First-principles data

tetragonal RbFeSiO4 [I-4, No. 82] by r2SCAN+U -> heat of formation -2.40 eV/atom
monoclinic FeZrO4 [P21/c, No. 14] by r2SCAN+U -> mass per unit volume 5.15 g/cm3, energy relative to competing phases 192 meV per atom
orthorhombic Ag2Zn2O5 [Pna21, No. 33] by DFT-r2SCAN -> heat of formation -0.71 eV/atom
orthorhombic CuMnSbO4 [Imma, No. 74] by a learned potential, on a structure that the potential relaxed and DFT didn't -> MLIP-relaxed volume (no DFT relaxation) 12.30 Å³ per atom, ΔEf with both energy and relaxation from an ML potential instead of DFT -1.480 eV/atom, MLP-predicted formation energy with respect to competing phases for a structure relaxed by the MLP only, without DFT 121 meV per atom
IrSbP [P21/c] by DFT-r2SCAN -> mass per unit volume 10.23 g/cm3, energy relative to competing phases -11 meV per atom, cohesive energy per atom 4.98 eV/atom
triclinic Mg2MoSe3 [P1, No. 1] by r2SCAN+rVV10 -> mass per unit volume 5.21 g/cm3, energy relative to competing phases 28 meV per atom, cohesive energy per atom 4.10 eV/atom
orthorhombic Ti3CSb [Pnma, No. 62] by r2SCAN+rVV10 -> calculated band-gap energy 0.00 eV
trigonal Mg2Ga2O3 [P-3m1, No. 164] by DFT-r2SCAN -> average volume per atom 11.8 Å³ per atom
rhombohedral RhVS3 [R-3, No. 148] by r2SCAN+rVV10 -> magnetic moment 0.00 μ_B/atom
ThZr5Ni2 [Amm2] by DFT-r2SCAN -> α²F-weighted log-average phonon energy from r2SCAN 10.7 meV, defect-free London length λL with the r2SCAN functional 109 nm, clean-limit coherence length (r2SCAN) 12 nm, relative spread of the superconducting gap Δk across the Fermi surface in r2SCAN 37 %, λep⟨(ħω)²⟩ with the r²SCAN functional 218 meV²
MgTe [R-3m] by r2SCAN+rVV10 -> mass per unit volume 3.13 g/cm3, energy relative to competing phases 357 meV per atom, cohesive energy per atom 2.83 eV/atom [lab value: MgTe (phase not stated): cohesive energy 2.86 eV per atom (heats of formation); MgTe (wurtzite, P63mc): density 3.85 g/cm³]
orthorhombic ZrTi2Co [Cmcm, No. 63] by anisotropic Eliashberg theory in r2SCAN -> superconducting transition temperature from anisotropic Eliashberg theory with the r2SCAN functional 11.0 K